PdCu$_{5}$Si$_{2}$ (Immm) | r2SCAN | interband contribution to ε$_{2}$ at 0.5 eV 52 | interband contribution to ε$_{2}$ at 0.75 eV 37 | interband contribution to ε$_{2}$ at 1 eV 26 | interband contribution to ε$_{2}$ at 1.25 eV 26 | interband contribution to ε$_{2}$ at 1.5 eV 23 | interband contribution to ε$_{2}$ at 2 eV 13
NaTiF$_{4}$ (Pbcn) | r²SCAN+U | 3d-projected electron count per Ti site in the occupied bands 1.9 | occupied Ti 3d band center relative to the valence band maximum -3.49 eV | 2p-projected electron count per F site in the occupied bands 5.6 | occupied F 2p band center relative to the valence band maximum -5.56 eV